We ran harmonic transition-state theory on rev-vdW-DF2 on the reaction RuO3* → RuO2* + O* on Al-terminated RuAl(100) (remark: this method missed its lab check on barriers) and found that its log10 k_fwd (s⁻¹) at 200 °C is 9.9, its log10 k_fwd (s⁻¹) at 300 °C is 10.4, its log10 k_fwd (s⁻¹) at 400 °C is 10.9, its common logarithm of the rate constant of the back reaction in s⁻¹ per site, at 300 °C and unit coverages is 1.9 and its log10 of the reaction probability per incident gas molecule at 300 °C is 0.0.
When an O vacancy at the 180° domain wall on (010) in polar orthorhombic (Pca2₁) ZrO₂ (opposite tetragonal-mode signs in the two domains, no polar-layer offset (locally Pbca), q = 0, defect at nonpolar parent coordinates (0.25, 0.25, 0.25), 4-coordinate O site, 54 Å² of DW per defect, DW motion with O crossing the cation plane) is calculated with r2SCAN on r2SCAN+rVV10 geometries (remark: not checked against measurements), the energy barrier for the DW to step through the point defect, easy direction of motion is 0.720 eV, the activation energy for the domain wall to step through the defect (harder direction) is 0.737 eV, the overall migration barrier of the domain wall past the defect in the easier direction is 0.720 eV, the overall activation energy for the domain wall to cross the defect, harder direction is 0.737 eV and the E_b of the pristine domain wall (same wall area) is 0.688 eV.